Calculations on the gas-phase dissociative ionization e⁻ + MoCpMe2 → MoCpMe⁺ + CH3 + 2 e⁻ with r²SCAN-D4//ωB97X-D3(BJ) (remark: not checked against measurements; a ground state's spin is unsure) yield a thermochemical reaction threshold ΔE(0 K) of 8.30 eV. Calculations on the process SnCl2(OH)(g) + e⁻ → SnCl(OH)(g) + Cl⁺(g) + 2e⁻ with r²SCAN-D4//ωB97X-D3(BJ) (remark: not checked against measurements) yield a thermochemical reaction threshold ΔE(0 K) of 14.99 eV. With r²SCAN-D4//ωB97X-D3(BJ), we obtain for the gas-phase dissociative electron attachment e⁻ + Pt(MeCp) → Pt⁻ + MeCp (remark: not checked against measurements) a thermochemical reaction threshold ΔE(0 K) of 0.83 eV. With r²SCAN-D4//ωB97X-D3(BJ), we obtain for the reaction BH3(AsH3)(g) + e⁻ → BH2(AsH3)⁺(g) + H⁻(g) + e⁻ (remark: not checked against measurements) a thermochemical reaction threshold ΔE(0 K) of 9.95 eV. With r²SCAN-D4//ωB97X-D3(BJ), we obtain for the gas-phase dissociative electron attachment e⁻ + Zr(NH2)(NMe2) → Zr(NMe2)⁻ + NH2 (remark: not checked against measurements; a ground state's spin is unsure) a thermochemical reaction threshold ΔE(0 K) of 3.72 eV. Calculations on the gas-phase dissociative electron attachment e⁻ + HfF2(NH3) → HfF2⁻ + NH3 with CCSD(T)//ωB97X-D3(BJ) (remark: not checked against measurements; the spin-orbit correction may lower a closed shell slightly too much) yield a thermochemical reaction threshold ΔE(0 K) of 0.08 eV. With ωB97M-V//ωB97X-D3(BJ), we obtain for the gas-phase dissociative ionization e⁻ + YFCl2 → YFCl + Cl⁺ + 2 e⁻ (remark: not checked against measurements) a thermochemical reaction threshold ΔE(0 K) of 18.33 eV. Calculations on the gas-phase dissociative electron attachment e⁻ + SeH(tBu) → SeH⁻ + tBu with PBE0-D3(BJ)//ωB97X-D3(BJ) (remark: not checked against measurements) yield a thermochemical reaction threshold ΔE(0 K) of 0.33 eV. Calculations on the reaction OsO2Cl(g) + e⁻ → OsOCl⁺(g) + O⁻(g) + e⁻ with ωB97M-V//ωB97X-D3(BJ) (remark: not checked against measurements; a ground state's spin is unsure) yield a thermochemical reaction threshold ΔE(0 K) of 13.68 eV. Calculations on the gas-phase dissociative ionization e⁻ + P(NH2)2 → P(NH2) + NH2⁺ + 2 e⁻ with r²SCAN-D4//ωB97X-D3(BJ) (remark: not checked against measurements; a ground state's spin is unsure) yield a thermochemical reaction threshold ΔE(0 K) of 14.24 eV. With PBE0-D3(BJ)//ωB97X-D3(BJ), we obtain for the reaction TaO2I(g) + e⁻ → TaO2⁺(g) + I⁻(g) + e⁻ (remark: not checked against measurements) a thermochemical reaction threshold ΔE(0 K) of 8.92 eV. Calculations on the gas-phase ion-pair formation e⁻ + SiH2(NEt2)2 → SiH2(NEt2)⁻ + NEt2⁺ (rearranged) + e⁻ with PBE0-D3(BJ)//ωB97X-D3(BJ) (remark: not checked against measurements) yield a thermochemical reaction threshold ΔE(0 K) of 7.89 eV.